Computed values

clean Si(001)-(2×1) surface, band of the Si-Si stretch of SiH2 bonded to two Si (mixed with the motion of the slab's own bonds; Si-Si stretch of SiH2 bonded to Si; one mode per cell) at the reacting site after the step Si2H6(g) → Si2H5* + H* (at the two atoms of one dimer (bare Si and bare Si)), in-plane cell area of 2.4 nm²
functional: DFT-PBEsol
remark: the product may have lower forms
harmonic frequency: 447 cm-1

OH-terminated amorphous SiO2 (4.1 OH nm⁻²), band of the rock of CH3 bonded to C (mixed with the C-C stretch of CH3 bonded to C; the higher in wavenumber of 2 such; 2 modes per cell) at the reacting site after the step O-H* + O-Hf(NEtMe)3* → (O)2Hf(NEtMe)2* + HNEtMe (earlier: Hf(NEtMe)4 binds at O-H and loses NEtMe as HNEtMe), in-plane cell area of 1.5 nm²
functional: r2SCAN+rVV10
remark: such values missed their lab check in r2SCAN+rVV10; one small patch, and a learned potential made the glass; the product may have lower forms
intensity-weighted harmonic frequency ΣI_iω_i/ΣI_i: 1074 cm-1